| Formula | Space group | Case | Theory | Result |
|---|---|---|---|---|
| CaMg2Ga2N4 | Cm | at 600 K | r²SCAN | frequency below which heat is carried (50%) 84 cm-1; frequency below which heat is carried (90%) 280 cm-1 |
| Ca₃BCNCl₂ | Pnma | - | r²SCAN | highest polar longitudinal frequency 1626 cm-1 |
| Tb₂Co₂I | P6₃/mmc | - | r²SCAN | mean on site force constant (Tb) 84 N/m; mean on site force constant (Co) 124 N/m; mean on site force constant (I) 52 N/m |
| Pb4Zr3TiO12 | P1 | holes | r²SCAN + spin-orbit coupling | Seebeck coefficient at 900 K (doping 1e+18 per cm³) 707 μV/K; Seebeck coefficient at 900 K (doping 1e+19 per cm³) 509 μV/K; Seebeck coefficient at 900 K (doping 1e+20 per cm³) 311 μV/K; Seebeck coefficient at 900 K (doping 1e+21 per cm³) 120 μV/K |